Calculated properties

CsSnIBr₂ in P4/mbm, No. 127; r2SCAN+rVV10; D_calc 4.46 g/cm^3; energy relative to competing phases 7 meV atom⁻¹; cohesive energy of the solid 2.99 eV per atom
WNiP2 in P63/mmc; r2SCAN; D_calc 9.41 g/cm^3; energy relative to competing phases -49 meV atom⁻¹; cohesive energy of the solid 5.36 eV per atom; N(EF) 0.24 per eV per atom
Zr₇Rh₃ in P6₃mc, No. 186; r2SCAN; D_calc 7.54 g/cm^3; energy relative to competing phases 0 meV atom⁻¹; cohesive energy of the solid 6.15 eV per atom; N(EF) 0.95 per eV per atom
NbVO₅ in Pmn2₁, No. 31; r2SCAN+D4; D_calc 4.08 g/cm^3; energy relative to competing phases 63 meV atom⁻¹
AgOsO₃ in Fd3̄m, No. 227; PBEsol; D_calc 8.91 g/cm^3; N(EF) 0.54 per eV per atom
SrPt₂Ge₂ in I4/mmm, No. 139; r2SCAN; D_calc 10.31 g/cm^3; energy relative to competing phases 68 meV atom⁻¹; cohesive energy of the solid 4.97 eV per atom; N(EF) 0.49 per eV per atom
Ti₃Mo₂Ga₃H in P6₃/mcm, No. 193; r2SCAN; D_calc 7.01 g/cm^3; energy relative to competing phases 23 meV atom⁻¹; cohesive energy of the solid 4.43 eV per atom; N(EF) 0.63 per eV per atom
NaBiCu₂Cl₆ in R3̄, No. 148; r2SCAN+rVV10; D_calc 3.92 g/cm^3; energy relative to competing phases 26 meV atom⁻¹; cohesive energy of the solid 3.11 eV per atom
ScV₂B₄C in R3̄m, No. 166; r2SCAN; D_calc 4.75 g/cm^3; energy relative to competing phases 42 meV atom⁻¹; cohesive energy of the solid 6.49 eV per atom; N(EF) 0.40 per eV per atom
BaPtGa₃ in I4mm, No. 107; r2SCAN+rVV10; D_calc 8.37 g/cm^3; energy relative to competing phases 3 meV atom⁻¹; cohesive energy of the solid 4.20 eV per atom; N(EF) 0.45 per eV per atom
YBC in Cmcm; r2SCAN; D_calc 4.76 g/cm^3; energy relative to competing phases 55 meV atom⁻¹; N(EF) 0.19 per eV per atom
MgB₄ in C2/m, No. 12; r2SCAN; D_calc 2.52 g/cm^3; energy relative to competing phases 15 meV atom⁻¹; cohesive energy of the solid 5.45 eV per atom; N(EF) 0.02 per eV per atom; vs experimental value: MgB4 (Pnma): density 2.495 g/cm³ (pycnometry)
MgGa₂P₄ in I4̄2m, No. 121; r2SCAN+rVV10; D_calc 3.34 g/cm^3; energy relative to competing phases 297 meV atom⁻¹; cohesive energy of the solid 3.38 eV per atom
BaCN₂ in R3m, No. 160; r2SCAN; D_calc 3.63 g/cm^3; energy relative to competing phases 41 meV atom⁻¹; cohesive energy of the solid 5.71 eV per atom; vs experimental value: BaCN2 (orthorhombic, Pn21a or Pnma): density 3.11 g/cm³ (single crystal, X-ray density, X-ray diffraction)
NaCaYF₆ in P3, No. 143; r2SCAN; D_calc 4.05 g/cm^3; energy relative to competing phases -6 meV atom⁻¹; cohesive energy of the solid 5.49 eV per atom
NaAsS₂ in Pm, No. 6; r2SCAN+rVV10; D_calc 3.06 g/cm^3; energy relative to competing phases 33 meV atom⁻¹; cohesive energy of the solid 3.27 eV per atom; vs experimental value: NaAsS2 (monoclinic, P21/c): density 2.86 g/cm³ (directly measured density)